GeBi2Sb2Te7 in P3m1 / rVV10 (remark: doubtful: the gap is so narrow that the bands may be inverted) / directional harmonic mean hole mass ⟨1/mh*⟩⁻¹ 0.072 m₀
HfZrO4 in P21/m, +1% uniaxial strain along [100], other dimensions held / PBEsol (remark: doubtful) / directional harmonic mean hole mass ⟨1/mh*⟩⁻¹ 1.206 m₀
beta-quartz GeO2, at 4 GPa / MS2 (remark: doubtful) / directional harmonic mean hole mass ⟨1/mh*⟩⁻¹ 3.720 m₀
Ga2InBiO6 in P-3m1 / WC / directional harmonic mean hole mass ⟨1/mh*⟩⁻¹ 2.051 m₀
MgZn4O5 in I-4m2, -4.5% biaxial strain in the (100) plane / LDA / directional harmonic mean hole mass ⟨1/mh*⟩⁻¹ 0.589 m₀
TiSiC2 in P3m1 / r2SCAN / directional harmonic mean hole mass ⟨1/mh*⟩⁻¹ 1.603 m₀
high quartz (SiO2), -4.5% uniaxial strain along [1-100], other dimensions held / PBE / directional harmonic mean hole mass ⟨1/mh*⟩⁻¹ 2.250 m₀
ZrHf2GeO8 in P2 / r2SCAN (remark: doubtful) / directional harmonic mean hole mass ⟨1/mh*⟩⁻¹ 4.040 m₀